Simulation summary

When V2GeO in R3m is calculated with r²SCAN, the ΔEf is -0.99 eV per atom.